At the DD-RSH-CAM + a hydrogenic model with r2SCAN's band mass level, the sodium interstitial (Naᵢ) in 4H-silicon carbide in P6₃mc (remark: a lower state may be missing; this method missed its lab check) shows a (+1/0) level relative to the valence band maximum of 3.29 eV and a (+1/0) level's depth below the conduction band minimum of 0.05 eV.